First-principles data

Compound, Space group, Method, Total magnetic moment per atom [Bohr magnetons per atom]
KNbCl₆, "I4̄, tetragonal", r2SCAN+rVV10, 0.00
SrGeF₆, "R3̄, rhombohedral", DFT-r2SCAN, 0.00
β-PdBi₂, -, r2SCAN+rVV10, 0.00
KNaSe, "P4/nmm, tetragonal", r2SCAN+rVV10, 0.00
AcAsTe3S, P4/nmm, r2SCAN+rVV10, 0.00
HfReP, P-62m, DFT-PBEsol, 0.00
Pt₂CuGa, "P4/mmm, tetragonal", DFT-PBEsol, 0.00
HfZrB₂, "R3m, rhombohedral", DFT-r2SCAN, 0.00